compound & symmetry & system & theory & remark & formation energy [eV] \\
\hline
ZrSnS$_2$Se$_2$ & Cm, monoclinic & point defect $\mathrm{S_{i}}^{0}$, 24 atoms per supercell, pure elements as reference & PBEsol & - & -0.05 \\
Ir$_2$RhGa$_4$ & I4/mmm, tetragonal & point defect $\mathrm{Ga_{Rh}}^{0}$, 28 atoms per supercell, pure elements as reference & MACE-MPA-0 (machine-learned potential) & - & 2.41 \\
SrLaRh$_2$N$_2$ & P$\bar{4}$m2, tetragonal & point defect $\mathrm{N_{i}}^{0}$, 24 atoms per supercell, pure elements as reference & vdW-DF-cx & doubtful: it includes the strain energy of another functional's geometry & 0.36 \\
Pb$_4$SnSeTe$_4$ & I4mm, tetragonal & point defect $\mathrm{Vac_{Te}}^{0}$ (site 1 of 4), 30 atoms per supercell, pure elements as reference & OFR2 & doubtful: it includes the strain energy of another functional's geometry & 2.39 \\
YNi2Al3 & P6/mmm & neutral Y vacancy (18-fold site), 36-atom cell, from the pure elements & HSE06 & doubtful: it includes the strain energy of another functional's geometry & 4.32 \\
WMoS$_2$Te$_2$ & P$\bar{3}$m1, trigonal & point defect $\mathrm{Te_{i}}^{0}$, 48 atoms per supercell, pure elements as reference & HSE06 & doubtful: it includes the strain energy of another functional's geometry & 2.67 \\
Cd$_3$STe$_2$ & Imm2, orthorhombic & point defect $\mathrm{Li_{i}}^{0}$, 30 atoms per supercell, pure elements as reference & SCAN+rVV10 & doubtful: it includes the strain energy of another functional's geometry & -0.26 \\
Ca$_3$Bi$_2$Sb & P$\bar{3}$1m, trigonal & point defect $\mathrm{Sb_{i}}^{0}$, 36 atoms per supercell, pure elements as reference & PET-OMAD-S+D3(BJ) (machine-learned potential) & - & 0.85 \\
InAl$_5$N$_5$P & Cm, monoclinic & point defect $\mathrm{P_{N}}^{0}$ (site 4 of 5), 36 atoms per supercell, pure elements as reference & N12 & doubtful: it includes the strain energy of another functional's geometry & 2.33 \\
Ta$_2$NbMoSe$_8$ & Imm2, orthorhombic & point defect $\mathrm{Ta_{i}}^{0}$, 24 atoms per supercell, pure elements as reference & rVV10 & doubtful: the cells may differ in a second way, such as a distortion that only some of them made, so their differences needn't come from the stated change & -0.47 \\
YNi$_{11}$Si & C2/m, monoclinic & point defect $\mathrm{Si_{Ni}}^{0}$ (next to 12 Ni, 1 Si and 1 Y), 26 atoms per supercell, pure elements as reference & HSE06 & doubtful: it includes the strain energy of another functional's geometry & -0.56 \\
Ca$_2$Pt$_4$CuGe$_3$ & P$\bar{4}$m2, tetragonal & point defect $\mathrm{Cu_{Ge}}^{0}$ (4-fold site), 30 atoms per supercell, pure elements as reference & PBEsol & - & 1.00 \\